anisotropic Eliashberg theory in r2SCAN predicts that Dy2MgSi2 (P4/mbm, No. 127) has a superconducting temperature by anisotropic Eliashberg theory in r2SCAN, with any correction for spin-orbit coupling of 0.0 K.

anisotropic Eliashberg theory in r2SCAN gives Er2NiS (Cmcm) a superconducting temperature by anisotropic Eliashberg theory in r2SCAN, with any correction for spin-orbit coupling of 2.0 K.

anisotropic Eliashberg theory in r2SCAN predicts that Ba6Pd2Ag (P-31m) has a superconducting temperature by anisotropic Eliashberg theory in r2SCAN, with any correction for spin-orbit coupling of 0.0 K.

anisotropic Eliashberg theory in r2SCAN predicts that SmPd2Ga3 (P6/mmm, No. 191) has a superconducting temperature by anisotropic Eliashberg theory in r2SCAN, with any correction for spin-orbit coupling of 1.8 K.

anisotropic Eliashberg theory in r2SCAN gives Ti3CuO (Cmcm, No. 63) a superconducting temperature by anisotropic Eliashberg theory in r2SCAN, with any correction for spin-orbit coupling of 2.7 K.

anisotropic Eliashberg theory in r2SCAN predicts that V3GaC (Cmcm, No. 63) has a superconducting temperature by anisotropic Eliashberg theory in r2SCAN, with any correction for spin-orbit coupling of 2.3 K.

anisotropic Eliashberg theory in r2SCAN predicts that BaSr2Ag4 (Immm, No. 71) has a superconducting temperature by anisotropic Eliashberg theory in r2SCAN, with any correction for spin-orbit coupling of 0.0 K.

anisotropic Eliashberg theory in r2SCAN predicts that Pr12MgNi6 (Im-3) has a superconducting temperature by anisotropic Eliashberg theory in r2SCAN, with any correction for spin-orbit coupling of 1.5 K.

anisotropic Eliashberg theory in r2SCAN predicts that ZrGeSi (C2/c, No. 15) has a superconducting temperature by anisotropic Eliashberg theory in r2SCAN, with any correction for spin-orbit coupling of 0.5 K.

anisotropic Eliashberg theory in r2SCAN gives Sr7Pd5 (C2/m) a superconducting temperature by anisotropic Eliashberg theory in r2SCAN, with any correction for spin-orbit coupling of 0.0 K.

anisotropic Eliashberg theory in r2SCAN gives TiNbB (Cmcm, No. 63) (spin-orbit: if heavy) a superconducting temperature by anisotropic Eliashberg theory in r2SCAN, with any correction for spin-orbit coupling of 9.8 K.

anisotropic Eliashberg theory in r2SCAN predicts that palladium monosilicide (P213, No. 198) has a superconducting temperature by anisotropic Eliashberg theory in r2SCAN, with any correction for spin-orbit coupling of 0.1 K.

anisotropic Eliashberg theory in r2SCAN gives YSc2S3 (P-3m1, No. 164) a superconducting temperature by anisotropic Eliashberg theory in r2SCAN, with any correction for spin-orbit coupling of 7.6 K.

anisotropic Eliashberg theory in r2SCAN predicts that Ca2Pd4As3 (I-4m2, No. 119) has a superconducting temperature by anisotropic Eliashberg theory in r2SCAN, with any correction for spin-orbit coupling of 1.2 K.

anisotropic Eliashberg theory in r2SCAN predicts that yttrium tetraboride (P4/mbm, No. 127) has a superconducting temperature by anisotropic Eliashberg theory in r2SCAN, with any correction for spin-orbit coupling of 0.0 K.

anisotropic Eliashberg theory in r2SCAN predicts that Sc2Ni2Cd3 (Cmmm) has a superconducting temperature by anisotropic Eliashberg theory in r2SCAN, with any correction for spin-orbit coupling of 0.2 K.

anisotropic Eliashberg theory in r2SCAN gives Sc6CN2 (C2/m) a superconducting temperature by anisotropic Eliashberg theory in r2SCAN, with any correction for spin-orbit coupling of 0.0 K.

anisotropic Eliashberg theory in r2SCAN gives Ho3N2Se (P-3m1, No. 164) (spin-orbit: if heavy) a superconducting temperature by anisotropic Eliashberg theory in r2SCAN, with any correction for spin-orbit coupling of 0.0 K.

anisotropic Eliashberg theory in r2SCAN predicts that TiNb4Mo3 (Pmmm, No. 47) has a superconducting temperature by anisotropic Eliashberg theory in r2SCAN, with any correction for spin-orbit coupling of 5.1 K.

anisotropic Eliashberg theory in r2SCAN predicts that La2PdGa3 (Pmc21, No. 26) (spin-orbit: if heavy) has a superconducting temperature by anisotropic Eliashberg theory in r2SCAN, with any correction for spin-orbit coupling of 3.3 K.

anisotropic Eliashberg theory in r2SCAN gives LaZn5 (P6/mmm, No. 191) a superconducting temperature by anisotropic Eliashberg theory in r2SCAN, with any correction for spin-orbit coupling of 1.5 K.

anisotropic Eliashberg theory in r2SCAN gives LaYIn6 (P4/mmm, No. 123) a superconducting temperature by anisotropic Eliashberg theory in r2SCAN, with any correction for spin-orbit coupling of 0.9 K.

anisotropic Eliashberg theory in r2SCAN predicts that ZrNbC2 (R-3m, No. 166) has a superconducting temperature by anisotropic Eliashberg theory in r2SCAN, with any correction for spin-orbit coupling of 6.9 K.

anisotropic Eliashberg theory in r2SCAN predicts that AgSe2 (Pnnm, No. 58) has a superconducting temperature by anisotropic Eliashberg theory in r2SCAN, with any correction for spin-orbit coupling of 1.2 K.

anisotropic Eliashberg theory in r2SCAN gives Ti2SiC (P63/mmc, No. 194) a superconducting temperature by anisotropic Eliashberg theory in r2SCAN, with any correction for spin-orbit coupling of 0.7 K.

anisotropic Eliashberg theory in r2SCAN predicts that CaRhBe (P4/nmm, No. 129) has a superconducting temperature by anisotropic Eliashberg theory in r2SCAN, with any correction for spin-orbit coupling of 0.0 K.

anisotropic Eliashberg theory in r2SCAN predicts that Zr4SiC2 (Cmcm, No. 63) has a superconducting temperature by anisotropic Eliashberg theory in r2SCAN, with any correction for spin-orbit coupling of 1.0 K.

anisotropic Eliashberg theory in r2SCAN gives Y2NiAlGe5 (Amm2) a superconducting temperature by anisotropic Eliashberg theory in r2SCAN, with any correction for spin-orbit coupling of 3.2 K.

anisotropic Eliashberg theory in r2SCAN predicts that Ni2AgSi4 (R-3m, No. 166) has a superconducting temperature by anisotropic Eliashberg theory in r2SCAN, with any correction for spin-orbit coupling of 0.0 K.

anisotropic Eliashberg theory in r2SCAN predicts that L21 ScPd2In has a superconducting temperature by anisotropic Eliashberg theory in r2SCAN, with any correction for spin-orbit coupling of 0.5 K.

anisotropic Eliashberg theory in r2SCAN gives Sr2AlSi3 (Imm2, No. 44) a superconducting temperature by anisotropic Eliashberg theory in r2SCAN, with any correction for spin-orbit coupling of 1.5 K.

anisotropic Eliashberg theory in r2SCAN predicts that Ho3O2Se (P-3m1, No. 164) (spin-orbit: if heavy) has a superconducting temperature by anisotropic Eliashberg theory in r2SCAN, with any correction for spin-orbit coupling of 7.1 K.